First-principles data

| crystal | space group | theory | remark | ΔE relative to Pa-3 [meV atom⁻¹] |
|---|---|---|---|---|
| stishovite (SiO2) | P4_2/mnm | r²SCAN+D3(BJ) | doubtful: it includes the strain energy of another functional's geometry | -382.8 |
| CO2 | Pbcn | HISS | doubtful: it includes the strain energy of another functional's geometry | 11.84 |